{"formula": "the aqueous cleavage of the Si-N bond of Si(NH2)2(OH)-NHSiH3 (a cluster model of silicon nitride) by H3PO4", "case": "4 further explicit waters, etchant at 1 mol/L, associative path", "xc": "ωB97M-V/C-PCM//B3LYP-D4", "remark": "this method missed its lab check", "Gibbs energy of the fourth intermediate relative to the separated reactants (adduct, 25 °C) [kJ/mol]": -41.2, "Gibbs energy of the fifth transition state relative to the separated reactants (2 H transfers, 25 °C) [kJ/mol]": -16.9, "Gibbs energy of the fifth intermediate relative to the separated reactants (adduct, 25 °C) [kJ/mol]": -67.7, "Gibbs energy of the sixth transition state relative to the separated reactants (Si-N breaks, 25 °C) [kJ/mol]": -35.3, "Gibbs energy of the product complex relative to the separated reactants (25 °C) [kJ/mol]": -88.7}